- orthorhombic yttrium zinc sulfide Y2ZnS4 (Pnma, orthorhombic): DFT-r2SCAN shear modulus 29 GPa, Young's modulus 78 GPa
- orthorhombic lead titanium oxide Pb3TiO5 (Pmm2, orthorhombic): r2SCAN+rVV10 shear modulus 31 GPa, Young's modulus 79 GPa
- cubic gadolinium magnesium oxide Gd3MgO (Pm-3m, cubic): DFT-r2SCAN shear modulus 39 GPa, Young's modulus 98 GPa
- orthorhombic hafnium antimonide HfSb (Cmcm, orthorhombic): DFT-r2SCAN shear modulus 64 GPa, Young's modulus 159 GPa
- Pb3SnTe4 (R3m): r2SCAN+rVV10 shear modulus 23 GPa, Young's modulus 58 GPa
- antifluorite potassium telluride: r2SCAN+rVV10 shear modulus 7 GPa, Young's modulus 18 GPa
- MgIn2N2 (R-3m): DFT-r2SCAN shear modulus 63 GPa, Young's modulus 160 GPa
- tetragonal CsFNb4O5 (P4/mmm, tetragonal): DFT-r2SCAN shear modulus 99 GPa, Young's modulus 243 GPa
- Ba4VN4 (P-1): r2SCAN+rVV10 shear modulus 17 GPa, Young's modulus 44 GPa
- orthorhombic strontium lutetium copper selenide SrLuCuSe3 (Cmcm, orthorhombic): DFT-r2SCAN shear modulus 20 GPa, Young's modulus 54 GPa
- orthorhombic AsInTeZn (I2_12_12_1, orthorhombic): r2SCAN+rVV10 shear modulus 26 GPa, Young's modulus 67 GPa
- rhombohedral lutetium copper oxide LuCuO2 (R-3m, rhombohedral): r2SCAN+U shear modulus 39 GPa, Young's modulus 108 GPa
- Ba2W2N5 (C2/m): r2SCAN+rVV10 shear modulus 53 GPa, Young's modulus 136 GPa
- monoclinic bismuth nickelate (P2_1/c, monoclinic): r2SCAN+rVV10 shear modulus 68 GPa, Young's modulus 180 GPa
- triclinic silver indium chloride Ag5In2Cl12 (P-1, triclinic): DFT-r2SCAN shear modulus 7 GPa, Young's modulus 19 GPa
- tetragonal bismuth gallium sulfide BiGa2S4 (P4/nnc, tetragonal): DFT-r2SCAN shear modulus 20 GPa, Young's modulus 47 GPa
- orthorhombic cesium gadolinium cobalt oxide CsGdCoO3 (Cmcm, orthorhombic): r2SCAN+U shear modulus 25 GPa, Young's modulus 65 GPa
- orthorhombic lanthanum aluminum carbide La3AlC3 (Pmma, orthorhombic): DFT-r2SCAN shear modulus 33 GPa, Young's modulus 85 GPa
- rhombohedral InS2Sb (R-3m, rhombohedral): r2SCAN+rVV10 shear modulus 19 GPa, Young's modulus 52 GPa
- InSiO3 (P-31m): DFT-r2SCAN shear modulus 60 GPa, Young's modulus 155 GPa
- double perovskite AgAsCl6Cs2 (Fm-3m, cubic): r2SCAN+rVV10 shear modulus 15 GPa, Young's modulus 39 GPa
- tetragonal GdFe4Ga8 intermetallic (I4/mmm, tetragonal): DFT-r2SCAN shear modulus 51 GPa, Young's modulus 131 GPa
- AcNiZn2 (Pnma): DFT-r2SCAN shear modulus 20 GPa, Young's modulus 55 GPa
- half-Heusler MgPtSb: DFT-PBEsol shear modulus 38 GPa, Young's modulus 102 GPa